Crystal & Method & Enthalpy of reaction at 298 K [kJ/mol] \\
\hline
gas-phase reaction ZnCl2 + N2H4 → Zn(NH2NH)Cl + HCl & CCSD(T)//ωB97X-D3(BJ) & 106.5 \\